Formula	Symmetry	Functional	Result
Co4Ni	I4/m	r²SCAN	theoretical density 9.136 g/cm³; mean NN distance 2.459 Å; unit-cell parameter a 5.511 Å; c-axis lattice parameter 3.523 Å; average distance from Co to its 12 nearest neighbors 2.474 Å
InB4P4Sb	Imm2	r²SCAN	theoretical density 4.418 g/cm³; mean NN distance 2.084 Å; unit-cell parameter a 3.439 Å; b-axis length 3.447 Å; c-axis lattice parameter 25.61 Å; average distance from the In site to its 4 nearest neighbors 2.476 Å